Computed values

1T-Se₂Sn (space group P-3m1, trigonal) by strained cells' stresses (r²SCAN+rVV10) → longitudinal elastic constant supplied to AMSET 60 GPa
Bi₅Hf₃K (space group P6₃/mcm, hexagonal) by r²SCAN+rVV10 → atomic volume 26.1 Å³ per atom
Li₂S₃Ti (space group Imm2, orthorhombic) by at 0 K, r²SCAN+rVV10 → max. clamped EO coefficient r_ij 23.88 pm/V, clamped Pockels figure of merit n³r maximised over direction 635.6 pm/V, maximum clamped EO figure of merit n³r/ε_r (ε_r in the field direction) 21.34 pm/V
KHgSn (space group P63/mmc) by r²SCAN+rVV10 → maximum on-site magnetic moment 0.15 μB, μ_0M_s 0.07 T, abs((N_↑ − N_↓)/(N_↑ + N_↓)) at E_F 21 %